| compound | symmetry | case | functional | remark | d(Si–Si) (most elongated Si–Si bond, tensile strain ε = 0%) [Å] | d(Si–Si) (most elongated Si–Si bond, tensile strain ε = 1%) [Å] | d(Si–Si) (most elongated Si–Si bond, tensile strain ε = 2.5%) [Å] | d(Si–Si) (most elongated Si–Si bond, tensile strain ε = 5%) [Å] | d(Si–Si) (most elongated Si–Si bond, tensile strain ε = 7.5%) [Å] | d(Si–Si) (most elongated Si–Si bond, tensile strain ε = 10%) [Å] |
|---|---|---|---|---|---|---|---|---|---|---|
| molybdenum disilicide (MoSi2) | P6_222 | C40 phase, under uniaxial tensile stress along [2-1-10] | r²SCAN | treated as a metal, though r2SCAN gives it a small gap | 2.670 | 2.690 | 2.723 | 2.779 | 2.836 | 2.896 |